Simulation summary

Compound & Space group & System & Theory & Remark & Result & expt. \\
\hline
potassium lanthanum hafnium selenide (KLaHf2Se6) & P4/mmm & on the lattice of KLaRu2Se6 & DFT-PBE & doubtful & density of states within about 0.2 eV of the Fermi level 0.049 states/eV per atom & - \\
cadmium copper oxide (CdCuO2) & P21/m & - & PBE+D3(BJ) & - & mean distance from the Cu site to its 4 nearest neighbours 1.948 Å & - \\
indium gallium sulfide (In2GaS3) & - & 2D sheet & HSE06@PBE & - & ionization energy 6.73 eV & - \\
Co2NiCu2 intermetallic & R3m & -1% biaxial strain in the (0001) plane & DFT-PBEsol & - & density of states within about 0.2 eV of the Fermi level 0.749 states/eV per atom; spin polarisation near the Fermi level -53.53 %; largest spin moment on one atom 1.595 μB; energy relative to the unstrained cell 3.173 meV/atom; mean in-plane stress, positive in tension -4.760 GPa & - \\
yttrium lutetium oxide (YLuO3) & R32 & - & DFT-PBE & - & density 7.194 g/cm³; mean distance to the nearest neighbour 2.224 Å; lattice constant a 5.746 Å; lattice constant c 15.11 Å; mean distance from the Y site to its 6 nearest neighbours 2.300 Å & - \\
ordered Sc0.5Ga0.5N & P4/mmm & -0.8% uniaxial strain along [100] & DFT (LDA) & - & volume 10.2 Å³/atom & - \\
lithium nickel bismuth oxide (LiNi2BiO4) & C2/m & - & PBE+U & - & volume 13.4 Å³/atom & - \\
hafnium platinum sulfide (HfPtS4) & P2/m & - & PBE+D3(BJ) & - & density 7.034 g/cm³; mean distance to the nearest neighbour 2.441 Å; lattice constant a 5.636 Å; lattice constant b 3.588 Å; lattice constant c 5.863 Å; β of the conventional cell 92.29 ° & - \\
ordered BaZr0.5Ti0.5O3 & P4mm & -2% biaxial strain in the (110) plane & DFT-PBEsol & - & lowest optical phonon at the zone centre (negative if imaginary) 74.16 cm⁻¹ & - \\
NbCrCN & P3m1 & +1% biaxial strain in the (11-20) plane & SevenNet-l3i5 (machine-learned potential) & - & energy relative to the unstrained cell 4.226 meV/atom; mean in-plane stress, positive in tension 3.312 GPa & - \\
TaW7 intermetallic & C2/m & -2.25% biaxial strain in the (001) plane & DFT-PBEsol & - & density of states within about 0.2 eV of the Fermi level 0.395 states/eV per atom; energy relative to the unstrained cell 27.37 meV/atom; mean in-plane stress, positive in tension -12.20 GPa & - \\
ordered MoS0.5Se1.5 & P-6m2 & -1% biaxial strain in the (0001) plane & GFN1-xTB (tight binding) & doubtful: it relaxed to a cell whose proportions differ from the given one's by over 8% & mean electron mass 1.79 m_e & - \\
iron difluoride (FeF2) & P42/mnm & - & LAK & - & net moment 1.33 μB/atom & FeF2 (amorphous): saturation moment per atom 1.3 μB (film, approximate; saturated at high field, below 21 K, magnetization) \\
alpha-Ga2O3 & R-3c & +0.5% biaxial strain in the (0001) plane & DFT-PBE & - & hole mass (harmonic mean over directions) 1.465 m_e; energy relative to the unstrained cell 0.576 meV/atom; mean in-plane stress, positive in tension 2.107 GPa & - \\
MgIn2SiO6 & P-6m2 & - & PBE+D2 & doubtful: it includes the strain energy of another functional's geometry & energy of formation -1.91 eV/atom & - \\
Pt3Cd3Ga2 intermetallic & Pmm2 & - & LAK & - & density of states within about 0.2 eV of the Fermi level 0.284 states/eV per atom & - \\